Crystal & Space group & System & Functional & Remark & Result \\
\hline
SiGe & P-4m2, no. 115 & under biaxial strain of +1.5% in the (100) plane & HSE06+BSE & - & median energy of the optical transitions 3.697 eV \\
AgBC4N4 & P-43m, no. 215 & +1.6% biaxial strain parallel to (001), zero out-of-plane strain & GAM & - & median energy of the optical transitions 7.780 eV; energy relative to the unstrained cell 1.060 meV/atom; mean in-plane stress, positive in tension 0.844 GPa \\
PbBPO5 & P3121 & +1.2% biaxial strain in the (10-10) plane & DFT (r2SCAN) & - & median energy of the optical transitions 10.30 eV; energy relative to the unstrained cell 1.817 meV/atom; mean in-plane stress, positive in tension 2.415 GPa \\
Ba2BiTaO6 & C2/m, no. 12 & uniaxial strain ε = +1.5% along [001] & TASK & - & median energy of the optical transitions 8.198 eV \\
Si & - & - & DFT (PBEsol) & - & median energy of the optical transitions 3.699 eV; energy relative to the P43212 structure -124.2 meV/atom \\
Pb2ScBiSn2O9 & Cmmm, no. 65 & - & DFT (PBEsol) & - & median energy of the optical transitions 5.311 eV \\
InAl3Te4 & P63mc, no. 186 & - & rev-vdW-DF2 & - & median energy of the optical transitions 3.862 eV; hole mass (harmonic mean over directions) 0.277 m_e \\
As4PbS8 & F-43m & at 4.5 GPa & TASK & doubtful: so small a gap may close between the k-points & median energy of the optical transitions 4.038 eV \\
PbGe2Br6 & C2/m, no. 12 & - & DFT-LDA & - & median energy of the optical transitions 4.783 eV \\
BaBiCuTe3 & Cmcm, no. 63 & - & DFT (r2SCAN) & - & median energy of the optical transitions 3.112 eV \\
Fr4AgBr3 & Cmmm, no. 65 & - & TASK & - & median energy of the optical transitions 10.84 eV \\
InGaAl4Sb4P2 & Cm & - & DFT (PBEsol) & - & median energy of the optical transitions 3.520 eV \\